First-principles data

1. gallium(III) antimonide, gallium–antimony divacancy (V$_{\mathrm{Ga}}$–V$_{\mathrm{Sb}}$), charge 0, atom: Sb with 3 Ga at 2.63 to 2.65 Å, 2.3 Å from the defect: PBEsol ΔSCF on r2SCAN geometries (remark: such values missed their lab check, which had only other elements; one k-point can split like atoms by about 0.3 eV) core-level Sb 3d binding-energy shift (relative to the perfect crystal) -0.53 eV
2. zinc-blende SiGe (space group F$\bar{4}$3m, cubic), boron–antimony defect pair (B$_{\mathrm{Ge}}$–Sb$_{\mathrm{Si}}$), an ordered alloy, charge 0, atom: Sb with 1 B at 2.33 Å and 3 Ge at 2.64 Å, part of the defect: r2SCAN ΔSCF (remark: such values missed their lab check, which had only other elements; one k-point can split like atoms by about 0.3 eV) core-level Sb 3d binding-energy shift (relative to Sb on Si's site at charge +1) -0.29 eV, initial-state part of the Sb 3d shift (relative to Sb on Si's site at charge +1) -0.30 eV, final-state (screening) part of the Sb 3d shift (relative to Sb on Si's site at charge +1) 0.01 eV